First-principles data

Formula	Space group	Method	Largest atomic moment [μB]	Magnetisation [T]	Lead of parallel spins over the best other order [meV per magnetic atom]
V5GaO10	P-1, triclinic	r²SCAN+U	1.51	0.57	3